[HSEsol] TlCdSbCl6 (P312), (11-20)-oriented surface, 3.4 Å thick film: computed lowest direct band-gap energy E_dir = 3.161 eV